Computed values

ordered In$_{0.5}$Ga$_{0.5}$Se [P6$_3$mc], atomically thin sheet, 1 ML / HSE06@PBE / calculated min. direct gap: 2.424 eV